PBEsol predicts that Nb5VMo6Si4 in C2 has a density of states within about 0.4 eV of the Fermi level of 0.468 states/eV per atom and an energy of mixing from V3Mo3Si2 and Nb3Mo3Si2 in the R32 structure of 10.60 meV/atom.

CAM-B3LYP gives BaPbSn2O6 in Pmm2 a computed widest gap near the Fermi level of 5.637 eV and a computed gap between filled and empty levels of 5.637 eV.

HSE06 gives the Ag3SiTe4(100) surface in I-42m (film 12.3 angstroms in thickness) an ionization potential of 4.99 eV.

PET-OMAD-S (machine-learned potential) gives an indium-on-antimony substitution in HfTiSb in P4/nmm (substitution level 1/8) a substitution energy of 1.16 eV.

r2SCAN predicts that an yttrium-on-titanium substitution in Heusler TiCo2Al (substitution level 1/8) has a density of states within about 0.4 eV of the Fermi level of 0.379 states/eV per atom, a spin polarisation near the Fermi level of 75.26 %, a net spin moment of the cell of 7 μB and a largest spin moment on one atom of 0.781 μB.

SevenNet-l3i5 (machine-learned potential) gives the (101) surface of CsRh2As2 in I4/mmm (11.5 Å film) a surface energy of 0.55 J/m².

PBEsol predicts that Ba2CaS3 in Immm has a volume of 28.9 Å³ per atom.

HISS predicts that In2SeS in Pmn21 has a computed smallest direct gap of 1.847 eV and a hole mass (harmonic mean over directions) of 0.380 m_e.

DD-r2SCANH predicts that a niobium-on-calcium substitution in brownmillerite-type dicalcium aluminate (substitution level 1/8) (remark: doubtful) has a computed widest gap near the Fermi level of 3.604 eV.

HSE06 gives SrPd5Bi2 in Immm (remark: doubtful: it includes the strain energy of another functional's geometry) an energy of formation of -0.55 eV per atom.

HSE12s gives the YTe2(100) surface in P4/nmm (film 15.3 angstroms in thickness) a work function of 5.06 eV.

r2SCAN predicts that Sn substituting for Pt in A15 V3Pt in Pm-3n (1 in 8) has a density of states within about 0.4 eV of the Fermi level of 1.067 states/eV per atom.

r2SCAN predicts that WMoRhAl5 in P4/mmm has a lattice constant a of 3.822 Å and a lattice constant c of 8.110 Å.

HSE06 predicts that Zr2Ti4NbN7 in R-3m has a density of states within about 0.4 eV of the Fermi level of 0.329 states/eV per atom.

r2SCAN gives La2Rh3CuGa4 in P-4m2 a lattice constant a of 4.308 Å and a lattice constant c of 10.11 Å.

vdW-DF2 gives a thallium-on-cadmium substitution in AgCuCdGeSe4 in I-4 (substitution level 1/4) (remark: doubtful: it includes the strain energy of another functional's geometry) a substitution energy of 0.77 eV.

TM predicts that the B2PSb(11-20) surface in R3m (film 8.6 angstroms in thickness) has an ionization potential of 5.00 eV.

r2SCAN-L predicts that neutral hydrogen in an interstitial position in LaRh2ZnSi in P4/nmm (30-atom simulation cell, with respect to the elemental phases) (remark: doubtful: it includes the strain energy of another functional's geometry) has a defect formation energy of 0.09 eV.

HSE06 predicts that Ga2GeTe in I-42d has a computed smallest direct gap of 0.952 eV.

r2SCAN predicts that ScGaSi2O7 in C2 has an energy of formation of -3.02 eV per atom.

r2SCAN predicts that the (010) face of Y2Zr2O7 (yttrium zirconate) in C2/m (film 4.7 angstroms in thickness) has an ionization potential of 5.36 eV.

HSE06 gives the Zr4Ta2C5(110) surface in C2/m (film 9.3 angstroms in thickness) a work function of 2.66 eV.

EV93 gives NbVS4 in C2/m a density of states within about 0.4 eV of the Fermi level of 0.349 states/eV per atom, a spin polarisation near the Fermi level of -51.37 % and a largest spin moment on one atom of 1.125 μB.

rev-vdW-DF2 gives an arsenic-on-tellurium substitution (next to 2 Pb and 4 Sn) in PbSn3Te4 in Cmmm (substitution level 1/16) a substitution energy of 0.89 eV.

BEEF-vdW gives a neutral Mo vacancy (next to 6 S) in NbMo3S7Se in Cm (24-atom cell) (remark: doubtful: the cell, or its vacuum, may be too small for this result) a density of states within about 0.4 eV of the Fermi level of 0.178 states/eV per atom.

SevenNet-l3i5 (machine-learned potential) gives SrMnF6 in R-3m a volume of 13.2 Å³ per atom.

PBEsol predicts that Ca2Sn2SeS3 in I4/mmm has a bulk modulus of 60 GPa.

mBEEF gives a niobium-on-silicon substitution in Ba3SiO5 (tribarium silicate) in I4/mcm (substitution level 1/4) a net spin moment of the cell of 1.002 μB and a largest spin moment on one atom of 0.656 μB.

rev-vdW-DF2 predicts that a gold-on-nickel substitution in Co5NiS8 in F-43m (substitution level 1/4) (remark: doubtful: it includes the strain energy of another functional's geometry) has a substitution energy of 1.41 eV.

HSE06 gives Si substituting for As (site 1 of 5) in In7AlAs5Sb3 in Pm (1 in 10) a computed gap between filled and empty levels of 0.000 eV.

HSE12s+SOC predicts that a sheet of HfSeH2 in R-3m (3 layers) has an ionization potential of 6.01 eV.

r2SCAN gives the (110) surface of TiTaNiAu in P4mm (9.0 Å film) a work function of 4.54 eV.